formula	system	functional	average N–Si bond length (2 bonds of the defect N, 64-site supercell, single k-point) [angstrom]
Si	complex of substitutional Bi and interstitial N (Bi$_\text{Si}$–N$_\text{i}$), Cs geometry, charge q = +2	HSE06 at r2SCAN's lattice	1.716